At the r2SCAN+rVV10 level, Sb$_{3}$Zr$_{4}$ in I$\bar{4}$3d, no. 220 shows an atomic volume of 22.8 A^3/atom.
At the HSE06 hybrid DFT level, AgGaMgSe$_{3}$ in P2$_{1}$, no. 4 shows an atomic volume of 25.6 A^3/atom.
At the r2SCAN meta-GGA level, CoGeTi in P$\bar{6}$2m, no. 189 shows a Wulff shape elongation of 1, an ECS flatness of 1.087, a mean specific surface energy of the Wulff polyhedron of 1.90 J m⁻², a formation energy at a particle size of 5 nm of -0.363 eV/atom and a particle sphericity from the Wulff construction of 0.93.
According to r2SCAN meta-GGA, Bi$_{2}$BrO$_{4}$Tb in P4/mmm, no. 123 has a shear modulus of elasticity of 42 GPa and a Young modulus of 105 GPa.